DFT results

Task: estimate the r²SCAN result for Ti$_3$Ta$_2$C$_4$ [C2/m].
Answer: first moment of the normalized titanium partial phonon density of states 300 1/cm, first moment of the normalized tantalum partial phonon density of states 158 1/cm and first moment of the normalized carbon partial phonon density of states 611 1/cm

Task: estimate the r²SCAN + SOC result for n-type carriers in NbSbO$_4$ [Pnna].
Answer: maximum power factor per unit relaxation time (PF/τ) at 300 K 10 ×10¹⁰ W/(m K² s), maximum power factor per unit relaxation time (PF/τ) at 600 K 24 ×10¹⁰ W/(m K² s) and maximum power factor per unit relaxation time (PF/τ) at 900 K 36 ×10¹⁰ W/(m K² s)

Task: estimate the r²SCAN + SOC result for holes in Ta2O5 [Pbam] (remark: The holes are so heavy that they may hop rather than move in bands, which the calculation assumes).
Answer: absolute Seebeck coefficient S(T = 300 K) at doping level N = 1e+18 cm⁻³ 722 uV/K, absolute Seebeck coefficient S(T = 300 K) at doping level N = 1e+19 cm⁻³ 524 uV/K, absolute Seebeck coefficient S(T = 300 K) at doping level N = 1e+20 cm⁻³ 328 uV/K and absolute Seebeck coefficient S(T = 300 K) at doping level N = 1e+21 cm⁻³ 145 uV/K

Task: estimate the r²SCAN + SOC result for stannite Ag$_2$ZnSnS$_4$ (remark: The undoped crystal's own electrons and holes change the coefficient by 10 μV/K or more up to 10¹⁸ per cm³ at 600 K and up to 10¹⁹ at 900 K, and the second set's often at heavier doping and lower temperature too. Those values, of which some even have their sign reversed, hang on the gap, and on giving electrons and holes the same relaxation time. r2SCAN usually makes a gap too narrow. HSE06 gives these bands a gap of 1.34 eV).
Answer: intrinsic Seebeck coefficient at 600 K with DOS scattering -537 uV/K and intrinsic Seebeck coefficient at 900 K with DOS scattering -345 uV/K

Q: What does r²SCAN give for Al$_6$C$_3$N$_2$ [R$\bar{3}$m] (calculated at 300 K)?
A: The κ$_{ph}$ is 39 W/m·K, the isotopically pure lattice thermal conductivity is 39 W/m·K, the lattice thermal conductivity κ$_L$ for 100 nm grains is 22 W/m·K, the phonon thermal diffusivity D$_{ph}$ is 16 mm²/s, the volumetric heat capacity at constant volume is 2.40 MJ/(m³ K) and the heat-capacity-weighted anharmonic linewidth (% of frequency) is 0.74.

Task: estimate the r²SCAN+U and HSE06 result for ScIn2CrO6 [R3].
Answer: frequency of the strongest IR mode 428 1/cm, highest infrared intensity among the vibrational modes 2130 km/mol, infrared intensity sum 8808 km/mol and highest longitudinal-optic (LO) polar mode frequency 689 1/cm

Task: estimate the PBEsol+U result for MnPS$_3$ [C2/m].
Answer: frequency of the strongest IR mode 558 1/cm, highest infrared intensity among the vibrational modes 477 km/mol, infrared intensity sum 1569 km/mol and highest longitudinal-optic (LO) polar mode frequency 589 1/cm

Task: estimate the r²SCAN result for AuIr5S8 [F-43m].
Answer: total DOS at the Fermi energy calculated with SOC 0.41 per eV per atom

Task: estimate the r²SCAN + SOC result for holes in HgZnSe2 [I-42d] (remark: The undoped crystal's own electrons and holes change the coefficient by 10 μV/K or more up to 10¹⁸ per cm³ at 600 K and up to 10¹⁹ at 900 K, and the second set's often at heavier doping and lower temperature too. Those values, of which some even have their sign reversed, hang on the gap, and on giving electrons and holes the same relaxation time. r2SCAN usually makes a gap too narrow. HSE06 gives these bands a gap of 0.92 eV).
Answer: maximum power factor divided by relaxation time at 300 K with a Seebeck coefficient magnitude of at least 100 μV/K 6.1 ×10¹⁰ W/(m K² s) and maximum power factor divided by relaxation time at 600 K with a Seebeck coefficient magnitude of at least 100 μV/K 27 ×10¹⁰ W/(m K² s)

Task: estimate the r²SCAN+U result for SrCoRuO6 [P312].
Answer: average on-site force constant of Sr 81 N/m, average on-site force constant of Co 486 N/m, average on-site force constant of Ru 623 N/m and average on-site force constant of O 222 N/m

Q: What does r²SCAN give for RbLiCrO$_4$ [P31c]?
A: The root-mean-square displacement of Rb along one axis at 0 K is 0.054 Å, the root-mean-square displacement of Li along one axis at 0 K is 0.084 Å, the root-mean-square displacement of Cr along one axis at 0 K is 0.044 Å and the root-mean-square displacement of O along one axis at 0 K is 0.074 Å.

Task: estimate the r²SCAN+U+rVV10 result for CrBr$_2$ [C2/m] (calculated at 300 K).
Answer: κ$_L$ ∥ a (within one 100 nm grain) 1.5 W/m·K, b-axis lattice thermal conductivity of a single 100 nm grain 6.8 W/m·K and κ$_L$ along c in a single 100 nm grain 0.52 W/m·K